First-principles data

Formula; Symmetry; System; Theory; Remark; Fermi-contact hyperfine coupling a for silicon-29 [MHz]; ²⁹Si anisotropic hyperfine parameter b (with A∥ = a + 2b) [MHz]
diamond cubic Si; Fd-3m; Sb on Si's site next to Zn on Si's site, charge 0, spin 1/2, about Cs symmetry, nucleus: Si with 4 Si at 2.36 to 2.37 Å, 2.36 Å from the atom with the most spin, mean of 2 alike; DD-PBE0 on HSE06 geometries; "probably depends on the cell's size; the isotropic part lacks core polarization"; -4.67; -4.39